DFT results

crystal  symmetry  case  method  remark  change in calcium 2p binding energy from its perfect-crystal value [eV]  initial-state component of the calcium 2p XPS chemical shift, referenced to the defect-free host [eV]  ΔEB(Ca 2p) due to final-state effects (vs. the pristine host) [eV]
CaF2  Fm-3m  O on F's site, charge -1, atom: Ca with 1 O at 2.22 Å and 7 F at 2.38 to 2.49 Å, 2.2 Å from the defect  r2SCAN ΔSCF  such values missed their lab check, which had only other elements  -1.53  -1.15  -0.38